Relaxed structures from a DFT study of Mo(cyclo[CCHCHCHCH]) adsorbed on Si-terminated Mo5Si3(110)

They can include metastable forms and reference structures, such as a clean host or a free molecule. Learned potentials proposed many of the starting structures, and made any amorphous part.

A slab (C5H4Mo31Si24), relaxed in rev-vdW-DF2 with the first 21 atoms held:
64
Lattice="10.0396 0 0 -0.743 10.012 0 0 0 25" pbc="T T F"
Si 9.141 0.834 6
Si 7.344 2.503 6
Si 5.547 4.172 6
Si 3.75 5.84 6
Si 1.953 7.509 6
Si 0.156 9.178 6
Mo 6.842 0.161 7.01
Mo 1.4 1.508 7.01
Mo 3.248 3.498 7.01
Mo 7.846 4.845 7.01
Mo -0.346 6.835 7.01
Mo 4.251 8.183 7.01
Si 4.121 0.834 7.129
Si 0.527 4.172 7.129
Si 6.973 7.509 7.129
Mo 8.93 2.409 8.058
Mo 5.758 2.597 8.058
Mo 5.335 5.746 8.058
Mo 2.164 5.935 8.058
Mo 1.741 9.083 8.058
Mo 8.61 9.272 8.058
Si 0.783 0.828 9.373
Si 7.464 0.8 9.42
Mo 3.247 1.649 9.418
Mo 1.419 3.347 9.428
Si 3.881 4.16 9.376
Si 7.219 4.165 9.364
Mo -0.342 4.988 9.429
Mo 7.882 6.677 9.382
Si 0.28 7.53 9.393
Si 3.618 7.516 9.398
Mo 4.256 10.008 9.445
Mo 6.083 8.322 9.47
Mo 8.948 2.428 10.706
Mo 5.776 2.558 10.727
Mo 5.324 5.736 10.74
Mo 2.145 5.929 10.715
Mo 8.623 9.318 10.749
Mo 1.759 9.087 10.796
Mo 1.454 1.516 11.716
Mo 3.273 3.483 11.732
Mo 7.887 4.832 11.688
Mo -0.327 6.8 11.747
Si 7.069 7.354 11.699
Si 4.115 0.849 11.808
Mo 6.845 0.097 11.923
Si 0.552 4.16 11.852
Mo 4.242 8.171 11.896
Si 7.404 2.557 12.763
Si 5.573 4.15 12.754
Si 3.716 5.779 12.756
Si 1.928 7.472 12.807
Si 9.294 1.029 12.852
Si 0.111 9.195 12.893
Mo 7.683 8.825 13.516
C 5.351 8.553 13.801
H 6.053 0.744 14.318
H 6.027 6.441 14.318
C 6.1 7.509 14.519
C 5.753 9.769 14.473
C 6.712 9.489 15.519
C 6.859 8.076 15.582
H 7.881 0.212 16.196
H 7.464 7.524 16.298

A slab (C5H4Mo31Si24), relaxed in rev-vdW-DF2 with the first 21 atoms held:
64
Lattice="10.0396 0 0 -0.743 10.012 0 0 0 25" pbc="T T F"
Si 9.141 0.834 6
Si 7.344 2.503 6
Si 5.547 4.172 6
Si 3.75 5.84 6
Si 1.953 7.509 6
Si 0.156 9.178 6
Mo 6.842 0.161 7.01
Mo 1.4 1.508 7.01
Mo 3.248 3.498 7.01
Mo 7.846 4.845 7.01
Mo -0.346 6.835 7.01
Mo 4.251 8.183 7.01
Si 4.121 0.834 7.129
Si 0.527 4.172 7.129
Si 6.973 7.509 7.129
Mo 8.93 2.409 8.058
Mo 5.758 2.597 8.058
Mo 5.335 5.746 8.058
Mo 2.164 5.935 8.058
Mo 1.741 9.083 8.058
Mo 8.61 9.272 8.058
Mo 4.995 0.012 9.433
Si 0.767 0.832 9.373
Si 7.476 0.831 9.377
Mo 3.231 1.65 9.429
Mo 1.408 3.358 9.42
Si 3.865 4.168 9.375
Si 7.224 4.158 9.362
Mo -0.359 4.99 9.443
Si 0.244 7.501 9.435
Si 3.617 7.499 9.377
Mo 6.077 8.335 9.422
Mo 7.851 6.689 9.465
Mo 5.735 2.558 10.693
Mo 5.328 5.743 10.727
Mo 2.106 5.939 10.735
Mo 1.763 9.088 10.716
Mo 8.617 9.263 10.735
Mo 8.945 2.419 10.759
Mo 6.807 0.16 11.728
Mo 1.414 1.569 11.709
Mo 3.243 3.519 11.733
Mo 7.847 4.783 11.704
Mo 4.253 8.213 11.729
Si 0.536 4.168 11.838
Si 6.891 7.516 11.787
Si 4.109 0.845 11.857
Mo -0.429 6.738 12.037
Si 5.522 4.143 12.732
Si 7.294 2.49 12.766
Si 3.742 5.847 12.757
Si 1.966 7.504 12.759
Si 0.243 9.315 12.762
Si 9.176 0.91 12.876
Mo 8.121 8.559 13.614
H 6.866 5.905 14.188
C 9.005 6.667 14.181
C 7.613 6.579 14.605
C -0.463 7.642 15.113
H 0.592 7.904 15.171
C 7.337 7.545 15.615
C 8.556 8.203 15.933
H 6.365 7.742 16.064
H 8.687 8.984 16.679
